{"formula": "ZnAl", "sg": "P63/mmc", "case": "wavelength: 633, thickness: 10", "xc": "PBEsol", "b* color value (+ yellow, − blue)": 0.00, "C* (CIE L*C*h)": 1, "flat-surface solar absorptance [%]": 11, "light transmittance τv of a layer of thickness 10 nm under daylight illumination [%]": 9, "spectral width of the hyperbolic region [eV]": 0.00, "reflectance contrast between polarisations at 633 nm [points]": 1}
{"formula": "Sm2OSeF2", "sg": "P63/m", "xc": "Slack's formula on r2SCAN's elastic constants", "κ_lat at room temperature from Slack's equation [W/(m K)]": 2.9}
{"formula": "KTl2GaF6", "sg": "Fm-3m", "xc": "a fit to the RPA's screening (on r2SCAN's bands)", "reciprocal screening length [Å⁻¹]": 1.31}
{"formula": "Sr2CaPd3P3", "sg": "P-62m", "xc": "r2SCAN", "mean atomic volume [Å³/atom]": 21.4}
{"formula": "Ac2Hg3Ga5", "sg": "P-4m2", "xc": "r2SCAN", "mean atomic volume [Å³/atom]": 23.2}
{"formula": "CaPaP2", "sg": "Fd-3m", "xc": "r2SCAN, from the Fermi surface", "mean plasma frequency [eV]": 2.06}
{"formula": "Sr3Ga2Ge4O14 (strontium gallium germanate)", "sg": "P321", "xc": "r2SCAN", "hydrostatic piezoelectric charge coefficient [pC/N]": 0.0, "maximum shear-mode piezoelectric charge coefficient [pC/N]": 8.7, "k²_max (thickness-shear mode) [%]": 3.5}
{"formula": "Ra3Hg2", "sg": "P4/mbm", "xc": "r2SCAN", "calculated density [g/cm^3]": 7.83, "signed distance to the hull of all other phases (positive above) [meV/atom]": 35, "cohesive energy Ec [eV atom⁻¹]": 1.44, "DOS at the Fermi level [per eV per atom]": 1.23}
{"formula": "SrCuSn2", "sg": "Cmcm", "xc": "r2SCAN, from the optical spectrum", "conduction-electron plasma energy [eV]": 4.71}
{"formula": "Tl3OBr", "sg": "Pmma", "xc": "r2SCAN+rVV10", "m*_DOS,e [m_0]": 0.30, "minimum directional electron effective mass [m_0]": 0.13, "heaviest principal electron mass [m_0]": 0.50, "energy separation to the next conduction band at the CBM [eV]": 0.98, "DOS effective mass md* for holes [m_0]": 0.40, "effective hole mass mh* along the direction of smallest mass [m_0]": 0.26}
{"formula": "AgSH", "sg": "R3m", "xc": "r2SCAN+rVV10", "hole effective mass in the heaviest direction [m_0]": 11.74, "splitting between the top two valence bands at the VBM [eV]": 0.29, "minimum vertical separation between the two lowest conduction bands near the CBM [eV]": 4.39, "minimum VB1–VB2 splitting over states near the VBM [eV]": 0.00, "absolute CBM offset between spin channels [eV]": 0.00, "abs(Ev↑ − Ev↓) [eV]": 0.00}
{"formula": "SnPO3F", "sg": "R3", "xc": "r2SCAN", "calculated density [g/cm^3]": 3.39, "signed distance to the hull of all other phases (positive above) [meV/atom]": 34, "cohesive energy Ec [eV atom⁻¹]": 4.88}